HSE06 (partly with r2SCAN force constants) + T-matrix and Boltzmann transport gives interstitial Zn in β-Ga2O3 (space group C2/m) (charge +2, no free-carrier scattering, averaged over directions) (remark: the same calculation in r2SCAN missed its lab check on dopants that give free carriers; the defect's scattering is probably a little low) a threshold defect concentration (lowering the lattice thermal conductivity at 300 K by 10%) of 2.3e+19 cm⁻³ and a threshold defect concentration (lowering the lattice thermal conductivity at 300 K by 50%) of 4.1e+20 cm⁻³.
r2SCAN + T-matrix and Boltzmann transport predicts that Mg on C's site in 3C-SiC (space group F-43m) (charge +1, 1 unpaired electron, Mg relaxed off the site, like an interstitial beside a vacancy, no free-carrier scattering) (remark: this method missed its lab check on dopants that give free carriers; the defect's scattering is probably a little low; leaves out scattering by the defect's spin or reorientation; may not be converged in the phonon mesh; rough, as its electronic state depends on the k-points) has a threshold defect concentration (lowering the lattice thermal conductivity at 300 K by 10%) of 1.5e+18 cm⁻³ and a threshold defect concentration (lowering the lattice thermal conductivity at 300 K by 50%) of 2.5e+19 cm⁻³.